First-principles data

Compound	Symmetry	Case	Method	Remark	Result
the aqueous equilibrium [ReO3F(H2O)2] + HF ⇌ [ReO2F2(OH)(H2O)] + H2O	-	-	r²SCAN-D4/SMD//B3LYP-D4 with no outer waters	not checked against measurements, and ωB97M-V/SMD's mean absolute error on binding constants is 8.1 log units	common logarithm of the reaction equilibrium constant at 25 °C -1.5
copper (Cu)	Fm-3m, no. 225	freestanding (100) thin film (t = 3.93 nm), 22 monolayers	PBEsol on rescaled r²SCAN geometries	this method missed its lab check on elements' work functions	work function Φ 4.64 eV
clean Co(0001) single-crystal surface	-	ordered monolayer of the alcohol C4H10O (R-OH → RO* + ½ H2, R = butyl), grafting density 3.81 molecules/nm², 1 per simulation cell	optB88-vdW on rev-vdW-DF2 geometries	not checked against measurements; noisy by about 0.05 eV	φ (uncoated substrate) 5.23 eV
amorphous In-Ga-Zn-O (In:Ga:Zn = 10:1:1)	-	Ga atom (bonded to 5 O; 2.77 Å from the defect) at interstitial H (charge -1; as H on metal; nearest metals In at 1.9 Å, In at 2.0 Å, Ga at 2.8 Å, Ga at 3.0 Å and In at 3.1 Å)	DFT-r2SCAN	such values missed their lab check; a learned potential made the glass; usually not the lowest form at this charge	⁷¹Ga quadrupole coupling constant (C_Q) 19.1 MHz; EFG asymmetry parameter η 0.43